Simulation summary

According to TM, VTa3Hf2C6 (No. 156) has a mean density of states in a window of roughly ±0.4 eV centred on EF of 0.302 states/eV per atom.

According to rVV10, ordered HfS0.5Te1.5 (No. 12) has a mean density of states in a window of roughly ±0.4 eV centred on EF of 0.239 states/eV per atom.

At the HSEsol level, a substitutional Gd impurity at the Y site in AlB2-type yttrium diboride (1 out of 18) shows a mean density of states in a window of roughly ±0.4 eV centred on EF of 0.250 states/eV per atom, a spin polarization P close to the Fermi level of 0.00 %, a net spin magnetic moment per cell of 7.412 μB and a largest local magnetic moment (spin contribution) of 7.077 μB.

At the r2SCAN meta-GGA level, a substitutional Pt impurity at the Ru site in Ni7Ru (No. 225) (1 out of 4) shows a mean density of states in a window of roughly ±0.4 eV centred on EF of 1.123 states/eV per atom, a spin polarization P close to the Fermi level of -64.86 %, a net spin magnetic moment per cell of 26.84 μB and a largest local magnetic moment (spin contribution) of 1.475 μB.

According to mBEEF, Au4Pd3Sc2 (No. 12) has a mean density of states in a window of roughly ±0.4 eV centred on EF of 0.443 states/eV per atom.

At the r2SCAN meta-GGA level, a substitutional Au impurity at the Ag site in AgMgCa4 (No. 123) (1 out of 4) shows a mean density of states in a window of roughly ±0.4 eV centred on EF of 0.840 states/eV per atom.

At the r2SCAN meta-GGA level, Mn substituting for Ta in TiTaNbRu3 (P4mm) (1 in 4) shows a mean density of states in a window of roughly ±0.4 eV centred on EF of 0.644 states/eV per atom, a spin polarization P close to the Fermi level of 10.07 %, a net spin magnetic moment per cell of 5.697 μB and a largest local magnetic moment (spin contribution) of 4.067 μB.

At the rMS-RPBEl level, a substitutional In impurity at the Al site in A15 AlV3 (1 out of 8) shows a mean density of states in a window of roughly ±0.4 eV centred on EF of 1.391 states/eV per atom.

At the DFT (PBEsol) level, Co2IrV2 (No. 127) shows a mean density of states in a window of roughly ±0.4 eV centred on EF of 1.001 states/eV per atom.

At the DFT-LDA level, a substitutional Ga impurity at the Mo site in α-molybdenum diboride (1 out of 8) shows a mean density of states in a window of roughly ±0.4 eV centred on EF of 0.474 states/eV per atom.

At the TASK level, V2Ta3N5 (No. 187) shows a mean density of states in a window of roughly ±0.4 eV centred on EF of 0.076 states/eV per atom.

At the HSE06 hybrid DFT level, AlNbHf2 (No. 63) shows a mean density of states in a window of roughly ±0.4 eV centred on EF of 0.688 states/eV per atom.

At the DFT (PBEsol) level, a neutral Mg monovacancy (next to 4 Au, 2 Mg and 8 Zn) in Zn3AuMg2 (No. 69) (36 atoms/cell) shows a mean density of states in a window of roughly ±0.4 eV centred on EF of 0.295 states/eV per atom.

At the TM level, H-phase AlTi2C shows a mean density of states in a window of roughly ±0.4 eV centred on EF of 0.384 states/eV per atom.

At the r2SCAN meta-GGA level, Zr substituting for Sc (next to 1 Cu and 7 Pd) in Sc3Pd2Cu (P-3m1) (1 in 18) shows a mean density of states in a window of roughly ±0.4 eV centred on EF of 0.691 states/eV per atom.

According to DFT-LDA, MnFe4PdNi4 (P4mm) has a mean density of states in a window of roughly ±0.4 eV centred on EF of 1.130 states/eV per atom, a spin polarization P close to the Fermi level of -10.18 % and a largest local magnetic moment (spin contribution) of 2.581 μB.

At the BEEF-vdW level, a substitutional W impurity at the Hf site in InHfMg2 (No. 123) (1 out of 8) shows a mean density of states in a window of roughly ±0.4 eV centred on EF of 0.454 states/eV per atom.

According to r²SCAN+SOC, Hf3Zr3Nb2N8 (C2/m) has a mean density of states in a window of roughly ±0.4 eV centred on EF of 0.314 states/eV per atom.

At the BEEF-vdW level, a substitutional F impurity at the B site in hexagonal magnesium diboride (1 out of 48) shows a mean density of states in a window of roughly ±0.4 eV centred on EF of 0.181 states/eV per atom.

At the DFT (PBEsol) level, HfY5N6 (No. 12) shows a mean density of states in a window of roughly ±0.4 eV centred on EF of 0.123 states/eV per atom, a polycrystalline shear modulus in the Voigt-Reuss-Hill approximation of 140.6 GPa, an aggregate Young's modulus Y (VRH) of 337.8 GPa, a Hill-averaged Poisson ratio of 0.201, a polycrystalline longitudinal sound velocity of 7.249 km s⁻¹ and an aggregate shear-wave velocity VS of 4.435 km s⁻¹.

According to HSE06+D3(BJ), a neutral S monovacancy (site 3 of 4) in VHf3S8 (No. 10) (24 atoms/cell) has a mean density of states in a window of roughly ±0.4 eV centred on EF of 0.198 states/eV per atom, a spin polarization P close to the Fermi level of 48.06 %, a net spin magnetic moment per cell of 3.969 μB and a largest local magnetic moment (spin contribution) of 1.531 μB.

At the HSEsol level, CuGe (P63/mmc) shows a mean density of states in a window of roughly ±0.4 eV centred on EF of 0.275 states/eV per atom.

According to HSE06 hybrid DFT, a substitutional As impurity at the Si site (next to 1 Fe, 7 Hf and 1 Si) in FeHf2Si2 (No. 12) (1 out of 12) has a mean density of states in a window of roughly ±0.4 eV centred on EF of 0.341 states/eV per atom.

At the HSEsol level, a neutral Ge-on-Si antisite defect (next to 1 Ge and 3 Si) in ordered Sn0.25Si0.25Ge0.5 (No. 156) (32 atoms/cell) (remark: doubtful) shows a mean density of states in a window of roughly ±0.4 eV centred on EF of 0.136 states/eV per atom.

According to HSE06+D3(BJ), Hf2ZrNb2S10 (P3m1) has a mean density of states in a window of roughly ±0.4 eV centred on EF of 0.252 states/eV per atom.

According to HSEsol, Mn5Si3 (No. 193) has a mean density of states in a window of roughly ±0.4 eV centred on EF of 0.314 states/eV per atom.

According to HSE06 hybrid DFT, Sc8GeAs5 (No. 82) has a mean density of states in a window of roughly ±0.4 eV centred on EF of 0.761 states/eV per atom.

According to DFT (PBEsol), a substitutional Ag impurity at the Pd site (5-fold site) in Sn7Pd4Sr3 (No. 2) (1 out of 8) has a mean density of states in a window of roughly ±0.4 eV centred on EF of 0.450 states/eV per atom.

At the vdW-DF2 level, PtRhGe (No. 216) shows a mean density of states in a window of roughly ±0.4 eV centred on EF of 0.455 states/eV per atom.

According to PBEsol+SOC, Sn2PtIrMg4 (No. 187) has a mean density of states in a window of roughly ±0.4 eV centred on EF of 0.220 states/eV per atom.

At the r²SCAN+rVV10 level, Pt2IrLa3 (No. 12) shows a mean density of states in a window of roughly ±0.4 eV centred on EF of 0.582 states/eV per atom.

At the HSE06 hybrid DFT level, a substitutional Pb impurity at the Al site in CsCl-type AlIr (12.5% Pb doping) shows a mean density of states in a window of roughly ±0.4 eV centred on EF of 0.484 states/eV per atom.